Calculated properties

reaction Co(acac)3* → Co(acac)2* + acac* on Al/Co-terminated CoAl(110), acac: acetylacetonate | r2SCAN+rVV10//rev-vdW-DF2 (remark: this method puts whole depositions too far uphill; the energy of spin polarization is rev-vdW-DF2's; the program warned about an electronic state; the slab's lower magnetic state isn't used) | reaction energy relative to isolated adsorbed species, without coadsorbate interactions -2.05 eV
CH3CHCHC* → CH2CHCHC* + H* on Al/Ru-terminated RuAl(110) | optB88-vdW//rev-vdW-DF2 (remark: not checked against measurements) | reaction energy relative to isolated adsorbed species, without coadsorbate interactions -0.01 eV
the reaction SiH4* + Cl* → SiH3* + HCl* on Si-terminated CoSi2(111) precovered with 9.9 Cl per nm², 1.12 nm² cell | r2SCAN+rVV10//rev-vdW-DF2 (remark: not checked against measurements; the surface itself rearranges; the layer rearranges into a lower form than its reference; an adsorbed state may be short-lived; the layer has a lower arrangement that the search missed; may include a further rebuilding of the surface) | reaction energy relative to isolated adsorbed species, without coadsorbate interactions 0.97 eV
Rh(CH2CHCH2)3(ads) → Rh(CH2CHCH2)2(CH2CHCH)(ads) + H(ads) on the Rh(100) surface | RPBE//rev-vdW-DF2 (remark: this method puts whole depositions too far uphill; a bond is so stretched that an adsorbate may be little more than its pieces) | reaction energy relative to isolated adsorbed species, without coadsorbate interactions -0.33 eV